First-principles data

Calculations on Tl2GeI2Cl2 (I4/mmm, No. 139) with r2SCAN+rVV10 yield an effective mass of electrons of 0.31 m0.
Calculations on Na2RuBr6 (P21/c, No. 14) with r2SCAN+rVV10 yield an effective mass of electrons of 23.00 m0.
With r2SCAN+U, we obtain for FeTiF6 (Immm, No. 71) an effective mass of electrons of 14.00 m0.
With r2SCAN meta-GGA, we obtain for chalcopyrite ZnGeN2 an effective mass of electrons of 0.20 m0.
Calculations on ZrPtGe (F-43m) with r2SCAN meta-GGA yield an effective mass of electrons of 1.10 m0.
Calculations on NaLiLa2Ti4O12 (P1) with r2SCAN meta-GGA yield an effective mass of electrons of 1.00 m0.
With r2SCAN+U, we obtain for Cs3K3CoF8 (C2/m, No. 12) an effective mass of electrons of 0.67 m0.
Calculations on Ag4HgSi2S7 (Cc, No. 9) with r2SCAN meta-GGA yield an effective mass of electrons of 0.28 m0.
Calculations on PdSO3 (P21/m, No. 11) with r2SCAN+rVV10 yield an effective mass of electrons of 3.00 m0.
With r2SCAN+U+rVV10, we obtain for MgFeBr4 (C2/m) an effective mass of electrons of 2.10 m0.
With r2SCAN+U, we obtain for KBaUCl6 (P-31c, No. 163) an effective mass of electrons of 9.90 m0.
Calculations on PbHo2S4 (Pnma, No. 62) with r2SCAN meta-GGA yield an effective mass of electrons of 1.60 m0.
With r2SCAN+rVV10, we obtain for C5H15NO7P2 (P-1, No. 2) an effective mass of electrons of 1.20 m0.
With r2SCAN meta-GGA, we obtain for MgCdS2 (P4/mmm) an effective mass of electrons of 0.24 m0.
With HSE06 hybrid DFT, we obtain for CrWN2 (Amm2) an effective mass of electrons of 0.08 m0.
Calculations on Fe2InBr6Cl2 (P1, No. 1) with r2SCAN+U+rVV10 yield an effective mass of electrons of 9.50 m0.
With r2SCAN+rVV10, we obtain for Pr2GeBr2 (P-3m1) an effective mass of electrons of 0.29 m0.
Calculations on Rb2USnS4 (P2/m, No. 10) with r2SCAN+rVV10 yield an effective mass of electrons of 7.30 m0.
With r2SCAN+U+rVV10, we obtain for Fe2SnCl8 (C2/m) an effective mass of electrons of 11.00 m0.
Calculations on La3In5S12 (Ia-3d) with r2SCAN+rVV10 yield an effective mass of electrons of 0.30 m0.
Calculations on La2AgAlSe5 (Cmc21, No. 36) with r2SCAN+rVV10 yield an effective mass of electrons of 1.10 m0.
With r2SCAN+rVV10, we obtain for SrPb5Br12 (C2/m, No. 12) an effective mass of electrons of 0.56 m0.
With r2SCAN meta-GGA, we obtain for Cu2MnGeTe2S2 (Fmm2, No. 42) an effective mass of electrons of 0.53 m0.
With r2SCAN+rVV10, we obtain for NbBr4 (C2/m, No. 12) an effective mass of electrons of 2.10 m0.
Calculations on SrBeHf2N4 (Cmcm, No. 63) with r2SCAN meta-GGA yield an effective mass of electrons of 0.36 m0.
Calculations on RbMn(PO4)2 (P-1, No. 2) with r2SCAN+U yield an effective mass of electrons of 3.00 m0.
Calculations on Rb2MnBr2Cl2 (Immm, No. 71) with r2SCAN+U+rVV10 yield an effective mass of electrons of 0.82 m0.
With r2SCAN+rVV10, we obtain for Sr2SiSe2S2 (P21/m, No. 11) an effective mass of electrons of 0.85 m0.
With r2SCAN meta-GGA, we obtain for K2Zr6O13 (C2/m, No. 12) an effective mass of electrons of 2.70 m0.
Calculations on NbOI2Cl (C2, No. 5) with r2SCAN+rVV10 yield an effective mass of electrons of 5.10 m0.
Calculations on Tl2CeSmS4 (P2/m) with r2SCAN+rVV10 yield an effective mass of electrons of 4.10 m0.
With r2SCAN meta-GGA, we obtain for CsPt(SO4)2 (P-1, No. 2) an effective mass of electrons of 8.30 m0.